Computed values

Compound, Space group, System, Functional, Remark, Result
CoNiSi4, "R-3m, No. 166", +1.5% strain applied along the [0001] axis, GFN1-xTB (tight binding), -, total energy per atom referenced to zero strain 1.103 meV/atom; uniaxial stress (tension positive) 1.603 GPa
Sr2AgO4, I4/mmm, +1.5% uniaxial strain along [100], PET-OMat-S (machine-learned potential), -, total energy per atom referenced to zero strain 1.755 meV/atom; uniaxial stress (tension positive) 2.423 GPa
CdZn2SSe2, Cm, "+1% uniaxial strain along [100], other dimensions held", DFT (PBE), -, total energy per atom referenced to zero strain 0.645 meV/atom; uniaxial stress (tension positive) 0.990 GPa
zinc-blende ZnS, F-43m, +1.5% shear strain between [001] and [110], DFT (PBE), -, total energy per atom referenced to zero strain 0.660 meV/atom; shear stress σs 0.690 GPa
WMo2Si6, "C222, No. 21", biaxially strained by +1% in the (010) plane, r2SCAN meta-GGA, -, total energy per atom referenced to zero strain 4.112 meV/atom; avg. in-plane stress (+ = tension) 5.057 GPa
rutile-type zirconia, -, biaxially strained by +2.4% in the (001) plane, rigid-ion Morse (force field), -, total energy per atom referenced to zero strain 19.73 meV/atom; avg. in-plane stress (+ = tension) 10.03 GPa
InBP2, "R3m, No. 160", biaxially strained by +2.4% in the (0001) plane, PET-OMAD-S (machine-learned potential), -, total energy per atom referenced to zero strain 9.010 meV/atom; avg. in-plane stress (+ = tension) 3.277 GPa
Ti2PtNiSi2, "Pmn2_1, No. 31", biaxially strained by -1.5% in the (010) plane, SevenNet-l3i5 (machine-learned potential), -, total energy per atom referenced to zero strain 5.127 meV/atom; avg. in-plane stress (+ = tension) -3.885 GPa
MoAsF, R3m, +1.5% uniaxial strain along [1-100], rVV10, -, total energy per atom referenced to zero strain 1.739 meV/atom; uniaxial stress (tension positive) 2.301 GPa
Bi3SbTe6, "R3m, No. 160", biaxially strained by -1% in the (0001) plane, DFT-LDA, -, total energy per atom referenced to zero strain 1.406 meV/atom; avg. in-plane stress (+ = tension) -0.720 GPa
α-aluminum hydride, -, +2% strain applied along the [0001] axis, PET-OMAD-S (machine-learned potential), -, total energy per atom referenced to zero strain 0.784 meV/atom; uniaxial stress (tension positive) 1.706 GPa
alpha-Zr, P63/mmc, +2% biaxial strain in the (10-10) plane, EAM (force field), -, total energy per atom referenced to zero strain 8.758 meV/atom; avg. in-plane stress (+ = tension) 2.988 GPa
tetradymite-type Sb2SeTe2, R-3m, -2% biaxial strain in the (0001) plane, PBE+D3(BJ), -, total energy per atom referenced to zero strain 6.154 meV/atom; avg. in-plane stress (+ = tension) -1.679 GPa
Sc3TaO7, C2221, +2% biaxial strain in the (001) plane, MACE-MPA-0 (machine-learned potential), -, total energy per atom referenced to zero strain 7.449 meV/atom; avg. in-plane stress (+ = tension) 4.854 GPa
copper pyroarsenate, "C2, No. 5", biaxially strained by +2% in the (100) plane, DFT (PBE), not the ground state; doubtful, total energy per atom referenced to zero strain 3.927 meV/atom
Mg2Cd2SeTe3, Fmm2, "+2.4% biaxial strain in the (001) plane, other dimensions held", DFT (PBEsol), -, total energy per atom referenced to zero strain 9.176 meV/atom; avg. in-plane stress (+ = tension) 1.924 GPa
ordered SiAs0.5P0.5, -, "2D sheet, +4% in-plane biaxial strain", DFT (PBE), -, "total energy per atom referenced to zero strain 28.87 meV/atom; average in-plane stress σ2D (+ tensile, − compressive) 3.454 N/m"
palmierite-type Ba3Nb2O8, -, "uniaxial strain ∥ [1-100]: +4.5%, transverse dimensions constant", r2SCAN meta-GGA, -, total energy per atom referenced to zero strain 8.811 meV/atom; uniaxial stress (tension positive) 3.751 GPa
In5AlP5As, "P3m1, No. 156", +0.8% strain applied along the [1-100] axis, GFN1-xTB (tight binding), -, total energy per atom referenced to zero strain 0.334 meV/atom; uniaxial stress (tension positive) 0.530 GPa
tantalum diarsenide, "C2/m, No. 12", biaxially strained by +1.6% in the (010) plane, PW91, -, total energy per atom referenced to zero strain 8.787 meV/atom; avg. in-plane stress (+ = tension) 4.587 GPa
ordered In1.5Ga0.5O3, "R32, No. 155", biaxially strained by +2.25% in the (10-10) plane, PET-OMat-S (machine-learned potential), -, total energy per atom referenced to zero strain 9.176 meV/atom; avg. in-plane stress (+ = tension) 5.099 GPa
ordered Ge0.625Si0.375, "P3m1, No. 156", +2.4% strain applied along the [1-100] axis, Tersoff (force field), -, total energy per atom referenced to zero strain 5.491 meV/atom; uniaxial stress (tension positive) 3.399 GPa
beta-B2HfO5, -, under +4.5% shear between [001] and [010], SevenNet-0 (machine-learned potential), -, total energy per atom referenced to zero strain 7.290 meV/atom; shear stress σs 5.998 GPa
hexagonal-diamond germanium, "P6_3/mmc, No. 194", biaxially strained by +2.4% in the (0001) plane, SevenNet-l3i5 (machine-learned potential), -, total energy per atom referenced to zero strain 7.987 meV/atom; avg. in-plane stress (+ = tension) 2.137 GPa
Zr3CN, "R-3, No. 148", +1.6% strain applied along the [0001] axis, PET-MAD-S 1.6 (machine-learned potential), -, total energy per atom referenced to zero strain 2.997 meV/atom; uniaxial stress (tension positive) 4.075 GPa
tetragonal potassium niobate, -, +0.8% strain applied along the [100] axis, r2SCAN+D3(BJ), -, total energy per atom referenced to zero strain 0.869 meV/atom; uniaxial stress (tension positive) 2.708 GPa
Ni4SiGe3, Pm, +1% biaxial strain in the (010) plane, MACE-MPA-0 (machine-learned potential), -, total energy per atom referenced to zero strain 0.924 meV/atom; avg. in-plane stress (+ = tension) 1.122 GPa
Ti3VC2N2, "R3m, No. 160", biaxially strained by -4.5% in the (0001) plane, PET-MAD-S 1.6 (machine-learned potential), -, total energy per atom referenced to zero strain 63.26 meV/atom; avg. in-plane stress (+ = tension) -25.00 GPa
ordered MoS0.5Se1.5, -, "2D sheet, +2% in-plane uniaxial strain perpendicular to the shortest lattice vector, other dimensions fixed", DFT (PBE), -, total energy per atom referenced to zero strain 4.239 meV/atom; 2D uniaxial stress σ (positive in tension) 2.111 N/m
SiO2, Fd-3m, +2% biaxial strain in the (110) plane, PW91, -, total energy per atom referenced to zero strain 10.40 meV/atom; avg. in-plane stress (+ = tension) 4.687 GPa
Mg2TiGeO6, "R3, No. 146", +1.6% strain applied along the [0001] axis, MACE-MPA-0 (machine-learned potential), -, total energy per atom referenced to zero strain 1.811 meV/atom; uniaxial stress (tension positive) 3.524 GPa
HgZn2Sn3P6, "P-4m2, No. 115", biaxially strained by -1.5% in the (001) plane, PET-OMat-S (machine-learned potential), -, total energy per atom referenced to zero strain 3.277 meV/atom; avg. in-plane stress (+ = tension) -1.448 GPa